1. W₃SbSe₅ (Cm, no. 8): r2SCAN+rVV10, for its lowest face E_surf 0.22 J m-2, work function 5.20 eV
2. BaZrSn (P4/nmm, no. 129): r2SCAN+rVV10, for its lowest face E_surf 0.30 J m-2, work function 2.13 eV
3. KSc₉Mg₉B₃₀ (P31m, no. 157): r2SCAN+rVV10, for its lowest face E_surf 0.32 J m-2, work function 1.39 eV
4. Zr₆TaIn₃C₆Bi₂ (P-3m1, no. 164): r2SCAN+rVV10, for its lowest face E_surf 0.25 J m-2, work function 4.14 eV
5. Sc₁₀C₃O₈ (R-3m, no. 166): r2SCAN, for its lowest face E_surf 0.29 J m-2, work function 4.36 eV
6. LiAsTeO₆ (P-31c, no. 163): r2SCAN, for its lowest face E_surf 0.26 J m-2, ionisation energy (IE) for this crystal face 7.89 eV
7. B1 cerium nitride: r2SCAN, for its lowest face E_surf 0.90 J m-2, work function 1.47 eV
8. TiTa₂N₄ (R-3m, no. 166): r2SCAN, for its lowest face E_surf 0.97 J m-2, work function 6.60 eV